Simulation summary

formula  symmetry  system  functional  remark  result
Rb2Sb2SSe3  P1  bromine substituting for selenium (Br_Se) (site 2 of 3), 1 in 12  r2SCAN  -  total magnetization of the cell 1 μ_B; largest on-site spin moment 0.302 μ_B
TaNbWSi6  Fmm2  (100) surface, 6.9 Å film  HSE06  -  average DOS within approximately ±0.2 eV of the Fermi level 0.400 states/eV per atom
Mg4La2PtPd (010) surface  Amm2  4.3 Å film  r2SCAN  -  avg. NN distance r_NN 2.653 Å; film thickness t from the outermost nuclear positions 2.669 Å; minimum interatomic distance 2.621 Å
LaRh4Sn6  I-42m  (001) surface, 14.4 Å film  PET-OMat-S (machine-learned potential)  -  surface energy 0.92 J m-2
Hf2RuRh  Fm-3m  iron substituting for rhodium (Fe_Rh), 1 in 8  AM05  -  average DOS within approximately ±0.4 eV of the Fermi level 0.721 states/eV per atom; spin polarisation of the electronic states near the Fermi level 3.33 %; total magnetization of the cell 0.938 μ_B; largest on-site spin moment 0.884 μ_B
CaRhAl5  P4/mmm  sodium substituting for calcium (Na_Ca), 1 in 4  PET-OMAD-S (machine-learned potential)  -  substitution energy E_sub 1.48 eV
Zr3Pt2NiGe3  Imm2  -  r2SCAN+rVV10  -  enthalpy of formation -1.01 eV/atom
Ni2InSn2 (100) surface  Pmmn  8.8 Å film  PBEsol  -  WF 4.44 eV
Cs2MgCl4 (100) surface  I4/mmm  10.1 Å film  rev-vdW-DF2  doubtful: it includes the strain energy of another functional's geometry  surface energy 0.27 J m-2
Ag2HgSiSSe3  Cm  tellurium substituting for sulfur (Te_S), 1 in 4  r2SCAN  doubtful  length of lattice vector a 8.255 Å
NbCo4Ag  F-43m  -  PET-OMat-S (machine-learned potential)  -  shear modulus (VRH average) 70.94 GPa; Young's modulus (Voigt–Reuss–Hill average) 186.8 GPa; C11 249.1 GPa; C12 129.8 GPa; C44 79.62 GPa; isotropic Poisson ratio (VRH) 0.316
Ga3AlN2As2 (010) surface  Cm  5.3 Å film  r2SCAN  -  surface energy 0.42 J m-2
KIBr2  R-3m  tellurium substituting for bromine (Te_Br), 1 in 14  PBEsol+D3(BJ)  doubtful: it includes the strain energy of another functional's geometry  substitution energy E_sub 1.38 eV
WSeS  P-6m2  neutral tungsten vacancy (V_W) (next to 6 Se), 24-atom cell  r2SCAN+rVV10  doubtful: the moment doesn't fit the electron count, so bands are partly filled on this k-mesh  total magnetization of the cell 0.928 μ_B; largest on-site spin moment 0.081 μ_B
CuGa3Ge  P3_121  -  r2SCAN  -  average DOS within approximately ±0.4 eV of the Fermi level 0.303 states/eV per atom; energy relative to the composition-weighted average of CuGe4 and CuGa4 in their P3121 forms -39.09 meV/atom
IrS2O8  C2/m  -  rVV10  -  calculated largest E_g near the Fermi energy 1.714 eV; calculated energy gap between occupied and unoccupied states 0.000 eV